r²SCAN predicts that MgSn(BO3)2 (R-3) (at 300 kelvin) has a κ_L along a of 18 W/m·K, a phonon thermal conductivity along b of 18 W/m·K and a κ_L along c of 12 W/m·K.
r²SCAN predicts that Y5As4P (I4/m) has a λ of 0.10, a percentage of the electron-phonon coupling constant λ from the three lowest branches of 5 %, a superconducting transition temperature of 0.00 K, a superconducting Tc from anisotropic theory of 0.00 K, a Sommerfeld constant γ including the electron-phonon factor (1 + λ) of 1.9 mJ/(K² mol of formula units) and a N(E_F) for both spins of 0.07 per eV per atom.